DFT results

According to r2SCAN+rVV10, Sn<sub>3</sub>GaAs<sub>5</sub> in P-4, No. 81 has an enthalpy of formation of -0.14 eV/atom.
According to the RPA on the volume (on r2SCAN's orbitals), Li6MgSe4 in P-42m has a RPA equilibrium volume of 19.32 Å³/atom.
According to r2SCAN+rVV10, Ga<sub>2</sub>O<sub>5</sub>Se in C2/m, No. 12 has a magnetic moment per atom of 0.00 μ_B/atom.
At the r²SCAN level, the (110) surface of Y2SbTe2 in Ibam shows a γ<sub>surf</sub> of 0.59 J/m².